Calculated properties

BiO5RbSr2 (Immm, orthorhombic), (100) surface, slab thickness = 6.3 Å / HISS+SOC / electron affinity 2.41 eV
Ga3In2P2Sb3 (Cm, monoclinic), Cd at the In position (next to 2 P and 2 Sb), 1/6 substitution / PBEsol (remark: doubtful) / substitution energy 0.23 eV
Ba2CuN2 (I4/mmm, tetragonal), neutral Cu vacancy, 25-atom simulation cell / HISS / density of states within about 0.4 eV of the Fermi level 0.466 states/eV per atom
InPd (P2_13, cubic), (001) surface, slab thickness = 7.8 Å / PBEsol (remark: doubtful) / density of states within about 0.2 eV of the Fermi level 0.316 states/eV per atom